First-principles data

Formula & Space group & System & Functional & Remark & Result \\
\hline
Si-I & - & Nb on a lattice site (Nb_{Si}), charge -1, spin 1, about Td symmetry, nucleus: Nb with 4 Si at 2.50 Å, part of the defect and with the most spin & PBEsol on HSE06 geometries & - & atomic spin population (Voronoi partitioning) 1.122 electrons \\
4H-SiC & P63mc & C-site O (O_{C}), 4H polytype, charge +1, spin 1/2, on the hexagonal site of C, about Cs symmetry, nucleus: C with 4 Si at 1.88 to 1.90 Å, 4.59 Å from the atom with the most spin, mean of 2 alike & r²SCAN on HSE06 geometries & - & atomic spin population (Voronoi partitioning) 0.012 electrons \\
monoclinic HfO2 & P21/c & O vacancy (V_{O}), charge +1, spin 1/2, on the O site with 3 Hf at a mean 2.08 Å, about C1 symmetry, nucleus: Hf with 7 O at 2.04 to 2.25 Å, 3.39 Å from the atom with the most spin & DD-PBE0 on HSE06 geometries & - & atomic spin population (Voronoi partitioning) 0.004 electrons \\
beta-Si3N4 & P63/m & O on N's site, charge -2, spin 1/2, on the N site with 3 Si at a mean 1.74 Å, about C1 symmetry, nucleus: Si with 1 O at 1.68 Å and 3 N at 1.79 to 1.83 Å, 2.92 Å from the atom with the most spin & DFT-HSE06 & this charge is never the stable one & atomic spin population (Voronoi partitioning) 0.172 electrons; local s-channel spin population (PAW-sphere projection) 0.033 electrons; p-projected spin magnetization within the atom's PAW sphere 0.049 electrons; atomic d spin population ρd (PAW sphere) 0.013 electrons \\
alpha-quartz SiO2 & P3221 & Si-site Ag (Ag_{Si}), charge 0, spin 1/2, about C2 symmetry, nucleus: Si with 4 O at 1.61 to 1.62 Å, 4.13 Å from the atom with the most spin, mean of 2 alike & r²SCAN on HSE06 geometries & HSE06, which gave the structure, may spread the hole too far & atomic spin population (Voronoi partitioning) 0.001 electrons \\